Computed values

Q: What does GGA-PBE give for the (110) surface of ZrPtSn (F-43m) (9.1 Å film)?
A: The surface formation energy is 1.7 J/m².

Q: What does PBE+D3(BJ) give for BaSeS (Cc)?
A: The electron band mass is 0.26 m0.

Task: estimate the PBE+U result for HgMg3Zn2S4Se2 (Cm).
Answer: electron band mass 0.19 m0

Task: estimate the PBE+D3(BJ) result for VSnSe$_{4}$ (P2/m).
Answer: total magnetic moment per atom 0.1 μB per atom

Task: estimate the GGA-PBE result for the (0001) surface plane of α-quartz GeO$_{2}$ (7.7 Å slab).
Answer: mean distance to the closest neighbouring atom 1.784 Å, extent of the slab's atomic coordinates along the surface normal 5.627 Å and closest atom–atom distance 1.757 Å

Q: What does RPBE give for the (0 0 1) surface plane of Ta$_{2}$NbC$_{3}$ (Immm) (14.3 Å slab)?
A: The WF is 3.7 eV.

Task: estimate the GGA-PBEsol result for the (0 1 0) surface plane of ZrGeO$_{4}$ (Cmmm) (16.7 Å slab).
Answer: E$_{vac}$ − E$_{CBM}$ 6.2 eV

Task: estimate the PBE+D3(BJ) result for the (1 0 0) surface plane of ordered Sn$_{0.5}$Si$_{0.5}$ (Pmma) (hydrogen-terminated film, 8.4 Å thick).
Answer: E$_{vac}$ − E$_{CBM}$ 3.5 eV

Task: estimate the PBEsol+D3(BJ) result for RbK3Se2Br12 (P-4m2) (remark: doubtful: it includes the strain energy of another functional's geometry).
Answer: enthalpy of formation -1.3 eV atom⁻¹

Q: What does PBE0@PBE give for SiGe$_{2}$N$_{4}$ (P2$_{1}$/m)?
A: The calculated energy gap is 5.0 eV.

Q: What does r²SCAN give for a (110) thin film of RuRhAl$_{2}$ (~10 Å thick)?
A: The average DOS within approximately ±0.2 eV of the Fermi level is 0.527 states/eV per atom.

Task: estimate the HSE06 result for Al$_{6}$PAs$_{2}$Sb$_{3}$ (Pm).
Answer: calculated energy gap 1.3 eV

Q: What does r²SCAN+D3(BJ) give for BiSb$_{5}$Se$_{2}$Te$_{7}$ (Cm) (remark: doubtful: the gap is so narrow that the bands may be inverted)?
A: The electron band mass is 0.16 m0.

Q: What does LDA give for Mo replacing vanadium in SbVSe$_{4}$ (P-6m2) (1 out of 4)?
A: The average DOS within approximately ±0.4 eV of the Fermi level is 0.613 states/eV per atom, the spin polarisation in the vicinity of the Fermi level is -1.98 %, the net spin magnetisation per cell is 0.401 Bohr magnetons and the maximum atom-resolved spin moment is 0.130 Bohr magnetons.

Task: estimate the HSE06@PBE result for Zn$_{5}$S$_{3}$TeSe (P1).
Answer: calculated energy gap 2.7 eV

Q: What does r²SCAN+D3(BJ) give for Cl replacing S (site 4 of 5) in W$_{2}$Mo$_{2}$S$_{5}$Se$_{3}$ (P3m1) (1 out of 15)?
A: The substitutional energy is 1.6 eV.

Q: What does GGA-PBEsol give for AlIn$_{2}$GaO$_{6}$ (R3)?
A: The mass per unit volume is 6.587 g/cm3, the mean distance to the closest neighbouring atom is 1.958 Å, the lattice parameter along the a axis is 5.209 Å, the c is 13.59 Å, the mean interatomic distance between indium and its 6 nearest neighbouring atoms is 2.188 Å and the mean interatomic distance between aluminum and its 6 nearest neighbouring atoms is 1.943 Å.

Task: estimate the GGA-PBEsol result for the (10-10) surface plane of PtFe (R-3m) (4.7 Å slab).
Answer: WF 5.0 eV

Task: estimate the LDA result for O substituting for F in PbF2 (R-3m) (under -3% of biaxial strain in the (111) plane, 1 in 16) (remark: doubtful: it includes the strain energy of another functional's geometry).
Answer: substitutional energy 3.5 eV

Q: What does GGA-PBEsol give for a neutral Fe-on-Ni antisite in FeNiP (P-62m) (27-atom cell)?
A: The mean outward NN displacement Δr around the defect is -0.028 Å and the largest displacement of a host atom is 0.039 Å.

Q: What does rev-vdW-DF2 give for I replacing Se (site 2 of 2) in PtPdSe$_{4}$ (P2$_{1}$/c) (1 out of 16) (remark: doubtful: the moment doesn't fit the electron count, so bands are partly filled on this k-mesh)?
A: The net spin magnetisation per cell is 0.895 Bohr magnetons and the maximum atom-resolved spin moment is 0.253 Bohr magnetons.

Task: estimate the GGA-PBE result for the (110) surface of Fe2Co (Cmme) (3.5 Å film).
Answer: average DOS within approximately ±0.2 eV of the Fermi level 0.968 states/eV per atom, spin polarisation in the vicinity of the Fermi level -64.53 % and maximum atom-resolved spin moment 2.777 Bohr magnetons

Q: What does r²SCAN give for an atomically thin sheet of ordered Sb$_{2}$Se$_{2.5}$S$_{0.5}$?
A: The E$_{vac}$ − E$_{CBM}$ is 4.6 eV.

Q: What does GGA-PBE give for a neutral Cd-site vacancy in Mg$_{2}$CdZnTe$_{4}$ (P3m1) (32-site supercell)?
A: The mean outward NN displacement Δr around the defect is -0.206 Å and the largest displacement of a host atom is 0.209 Å.

Measurements on V2O5 (Pmmn) find a band gap of 2.17 eV.
Q: What does PW91 give for shcherbinaite (V$_{2}$O$_{5}$)?
A: The calculated energy gap is 1.8 eV.

Measurements on bulk InP (sphalerite, F-43m) find a band gap of 1.35 eV (at Γ).
Task: estimate the HSE06@PBE result for the (1 1 0) surface plane of zinc-blende InP (F-43m) (12.6 Å slab).
Answer: calculated energy gap 1.6 eV

Task: estimate the GGA-PBE result for a neutral Cu-on-Zn antisite in Cu$_{2}$ZnO$_{4}$ (Fddd) (28-site supercell).
Answer: mean outward NN displacement Δr around the defect -0.052 Å and largest displacement of a host atom 0.087 Å

Q: What does r²SCAN give for a neutral P-site vacancy in LiLaSnP$_{2}$ (Pmmm) (30 atoms per supercell, pure elements as reference) (remark: doubtful: it includes the strain energy of another functional's geometry)?
A: The E$_{f}$ is 0.9 eV.

Task: estimate the LDA result for a neutral C vacancy (next to 3 Si and 1 V) in VSiC2 (P63mc) (32-atom cell).
Answer: average DOS within approximately ±0.4 eV of the Fermi level 0.551 states/eV per atom

Task: estimate the GGA-PBEsol result for the (0 1 0) surface plane of MnFeCo$_{2}$ (Imm2) (6.0 Å slab) (remark: doubtful).
Answer: average DOS within approximately ±0.2 eV of the Fermi level 1.046 states/eV per atom

Q: What does GGA-PBEsol give for PdNi$_{2}$ (P-3m1)?
A: The volume is 12 Å³/atom.

Task: estimate the GGA-PBEsol result for a neutral sulfur vacancy (site 1 of 2) in a sheet of Ga4S2SeTe (simulation box of 32 atoms).
Answer: calculated maximum gap around the Fermi energy 0.862 eV and calculated energy gap between occupied and unoccupied states 0.862 eV